Simulation summary

ordered Sc0.5Ga0.5N (No. 10)
functional: r2SCAN
mean distance from the Ga site to its 6 nearest neighbours: 2.162 Å

AlGaO3 (No. 11)
functional: HSE06
mean distance from the Ga site to its 6 nearest neighbours: 2.007 Å

SrGa2O4 (strontium gallate) (No. 11)
functional: PBEsol
mean distance from the Ga site to its 6 nearest neighbours: 2.009 Å

Ga2ScYN4 (No. 12)
functional: r2SCAN
mean distance from the Ga site to its 6 nearest neighbours: 2.236 Å

ordered Sc0.25In0.5Ga0.25N (No. 12)
functional: r2SCAN
mean distance from the Ga site to its 6 nearest neighbours: 2.195 Å

GaSc2N3 (No. 10)
functional: PBEsol
mean distance from the Ga site to its 6 nearest neighbours: 2.194 Å

GaSc2In2N5 (C2/m)
functional: r2SCAN
mean distance from the Ga site to its 6 nearest neighbours: 2.200 Å

ordered Sc0.5In0.25Ga0.25N (No. 10)
functional: r2SCAN
mean distance from the Ga site to its 6 nearest neighbours: 2.213 Å

Sc5GaN6 (P2/m)
functional: r2SCAN
mean distance from the Ga site to its 6 nearest neighbours: 2.205 Å

TlMgGaI2Br4 (C2)
functional: r2SCAN
mean distance from the Ga site to its 6 nearest neighbours: 2.640 Å

Ge2BiGaTe5 (Cm)
functional: r2SCAN
mean distance from the Ga site to its 6 nearest neighbours: 3.020 Å

GaTaSe4 (P2/c)
functional: PBEsol
mean distance from the Ga site to its 6 nearest neighbours: 2.703 Å

ScGe2GaSeS4 (No. 8)
functional: PBEsol
mean distance from the Ga site to its 6 nearest neighbours: 2.570 Å